Calculated properties

Ag5PO4Te (space group P4/nmm), Bi substituting for Te, 1 in 4 by HSE06 => computed widest gap near the Fermi level 0.833 eV, computed gap between filled and empty levels 0.000 eV
TiW3 (space group Fm-3m), (110) surface, 6.7 Å film by r²SCAN => surface energy 3.13 J/m2
Cu3AsSe4 (space group No. 121), boron substituting for copper (site 1 of 2), 1 out of 12 by r²SCAN => density of states within about 0.4 eV of the Fermi level 0.408 states/eV per atom
Ca$_{2}$Ge$_{3}$O$_{8}$ (space group C2/m) by r²SCAN+D3(BJ)-ATM => mean electron effective mass 0.39 m_e
VMoSn$_{3}$Te$_{10}$ (space group Cm) by HSE06 => density of states within about 0.4 eV of the Fermi level 0.401 states/eV per atom, spin polarisation near the Fermi level -0.40 %, largest spin moment on one atom 1.842 μB
HfTaSi (space group I4/mmm), (001) surface, 21.7 Å film by HSEsol => density of states within about 0.2 eV of the Fermi level 0.398 states/eV per atom
K2NaRhF6 (space group No. 225), (1 1 0) face, 5.9 Å thick film by PBEsol => surface energy 0.43 J/m2
CsAsH (space group C2/m) by PBEsol => formation energy -0.31 eV/atom